[r2SCAN+rVV10] ZnCeKTe3 (Cmcm): net magnetic moment = 0.0 μB per atom
[r2SCAN+rVV10] Ti2Te3 (R-3): net magnetic moment = 0.2 μB per atom
[r2SCAN+rVV10] GdSBr (P21/c): net magnetic moment = 0.0 μB per atom
[DFT-r2SCAN] In3PdY4 (P4/mmm): net magnetic moment = 0.0 μB per atom
[DFT-r2SCAN] Ga4Fe3Zr2 (Fmmm): net magnetic moment = 0.6 μB per atom
[DFT-r2SCAN] Sc2Y (Cm): net magnetic moment = 0.7 μB per atom
[DFT-r2SCAN] Co6Fe5Ge (Immm): net magnetic moment = 2.1 μB per atom
[DFT-r2SCAN] Co6Fe (C2/m): net magnetic moment = 2.0 μB per atom
[DFT-r2SCAN] W3Mn (Pm-3n): net magnetic moment = 0.0 μB per atom
[DFT-r2SCAN] Mn5Si (C2/m): net magnetic moment = 0.1 μB per atom
[r2SCAN+rVV10] NpNaCsBr6 (P-31c): net magnetic moment = 0.3 μB per atom
[r2SCAN+U+rVV10] FeZnI4 (I-4): net magnetic moment = 0.0 μB per atom